Computed values

In4GaSb5 (R3m) by PBEsol => formation energy per atom -0.07 eV per atom
Ga6SbPTe4 (C2/m) by PBE+D3(BJ) (remark: doubtful: it includes the strain energy of another functional's geometry) => formation energy per atom -0.16 eV per atom
LiSnH3 (P4mm) by MACE-MPA-0 (machine-learned potential) => formation energy per atom 0.18 eV per atom
Zr2Nb3N5 (R-3m) by r2SCAN => formation energy per atom -1.45 eV per atom
GeSn3 (P2/m) by optB88-vdW => formation energy per atom 0.04 eV per atom
In3GaP4 (Pmm2) by MACE-MPA-0 (machine-learned potential) => formation energy per atom -0.27 eV per atom
ScBN2 (P3m1) by PBEsol => formation energy per atom -0.86 eV per atom
Ti2Nb5 (C2/m) by MACE-MPA-0 (machine-learned potential) => formation energy per atom 0.01 eV per atom
SrBaTi2O6 (Amm2) by MACE-MPA-0 (machine-learned potential) => formation energy per atom -3.26 eV per atom
Ag2PdH2 (I4/mmm) by rSCAN (remark: doubtful: it includes the strain energy of another functional's geometry) => formation energy per atom 0.09 eV per atom
BaSrZr2O6 (Cmmm) by LDA (remark: doubtful: it includes the strain energy of another functional's geometry) => formation energy per atom -3.66 eV per atom
CoCaCr4O8 (F-43m) by PBEsol (remark: not the ground state) => formation energy per atom -1.95 eV per atom
HfTaC (R3m) by PBEsol => formation energy per atom -0.62 eV per atom
AgGaO2 (I-42d) by PBE+D3(BJ) (remark: doubtful: it includes the strain energy of another functional's geometry) => formation energy per atom -1.13 eV per atom
MgCdSn2O4 (P4mm) by r²SCAN+rVV10 => formation energy per atom -1.61 eV per atom
AuPd (P6_3/mmc) by PBEsol => formation energy per atom 0.41 eV per atom